Calculated properties

- orthorhombic IrCo4Al5(010) slab [Cmmm, orthorhombic], slab thickness = 10.1 Å: DFT-LDA work function 4.93 eV
- tetragonal Ru2CoNiAl4(100) slab [I4/mmm, tetragonal], slab thickness = 8.3 Å: DFT (PBEsol) work function 4.89 eV
- trigonal Ta2NbWC2(11-20) slab [P3m1, trigonal], slab thickness = 7.7 Å: r2SCAN meta-GGA work function 3.67 eV
- Rh3Cu7 [C2/m], (110) surface, 7.0 Å film: r2SCAN+D3(BJ)-ATM work function 4.72 eV
- tetragonal ordered Ta0.1Nb0.9(110) slab [P4/mmm, tetragonal], slab thickness = 6.9 Å: r2SCAN meta-GGA work function 4.68 eV
- orthorhombic Sc6Ru5Sn(001) slab [Immm, orthorhombic], slab thickness = 6.8 Å: HSEsol work function 4.04 eV
- tetragonal TiBi2(101) slab [I4/mcm, tetragonal], slab thickness = 11.2 Å: r2SCAN meta-GGA work function 4.08 eV
- monoclinic Ba2GaSnAs(010) slab [P2_1/m, monoclinic], slab thickness = 9.2 Å: DFT (PBEsol) work function 3.21 eV
- cubic BaBi3(311) slab [Pm-3m, cubic], slab thickness = 4.6 Å: r2SCAN+SOC work function 2.74 eV
- orthorhombic Sc5Sb4Se(100) slab [Immm, orthorhombic], slab thickness = 8.1 Å: SOGGA work function 3.91 eV
- orthorhombic Sc3P(010) slab [Pnma, orthorhombic], slab thickness = 8.3 Å: HSE06 hybrid DFT work function 3.28 eV
- orthorhombic Ca2Ni2Zn(100) slab [Immm, orthorhombic], slab thickness = 6.1 Å: DFT-LDA work function 3.34 eV
- BaSn3 [P63/mmc], (0001) surface, 8.1 Å film: DFT (PBEsol) work function 3.57 eV
- monoclinic Mg2La8In(110) slab [C2/m, monoclinic], slab thickness = 10.4 Å: HSE06 hybrid DFT work function 2.78 eV
- CoWP2 [P63/mmc], (11-20) surface, 8.2 Å film: DFT-LDA work function 4.94 eV
- tetragonal BaCu2GaS4(100) slab [I-42m, tetragonal], slab thickness = 12.7 Å: DFT (PBEsol) work function 5.19 eV